Calculated properties

LDA run on SnPbSi2O8 (space group Cmm2) finished: mean atomic volume = 10 Å³/atom
HSE06 run on LaIrZn (space group P6̄m2) finished: mean atomic volume = 22 Å³/atom
r2SCAN run on Ca2RuGaN (space group P4/mmm) finished: density of states N(E) averaged over approximately E_F ± 0.2 eV = 0.283 states/eV per atom
PET-OMAD-S (machine-learned potential) run on W5MoAl2 (space group P-4m2) finished: mean atomic volume = 15 Å³/atom